Simulation summary

- Ca2(OH)4·3H2O in C2, compare: mixture: RPBE V_RPBE 10.56 A^3/atom, energy of formation E_f at the RPBE level -1.350 eV/atom
- O6Sr2TiZr in I4/m, no. 87, compare: mixture: RPBE V_RPBE 13.51 A^3/atom, energy of formation E_f at the RPBE level -3.012 eV/atom